Simulation summary

| Compound | Space group | Theory | Result |
|---|---|---|---|
| HfRhNiZn | I-4m2 | r²SCAN | density 11.70 g/cc; mean nearest-neighbor separation 2.676 Å; lattice parameter along the a axis 4.066 Å; unit cell dimension c 6.961 Å; ⟨dNN⟩ (Ni site, 12-fold coordination) 2.742 Å |
| NaMnSb2 | P4/nmm | r²SCAN | density 4.971 g/cc; mean nearest-neighbor separation 2.948 Å; lattice parameter along the a axis 4.238 Å; ⟨dNN⟩ (Na site, 12-fold coordination) 3.549 Å |
| BaPb3O4 | Cmmm | r²SCAN | density 9.182 g/cc; mean nearest-neighbor separation 2.640 Å; lattice parameter along the a axis 7.489 Å; unit cell dimension b 10.58 Å; unit cell dimension c 3.755 Å; ⟨dNN⟩ (Pb site, 6-fold coordination) 2.645 Å |
| MoCu3RuNi3 | Amm2 | r²SCAN | density 9.710 g/cc; mean nearest-neighbor separation 2.514 Å; lattice parameter along the a axis 8.398 Å; unit cell dimension b 5.155 Å; unit cell dimension c 8.907 Å |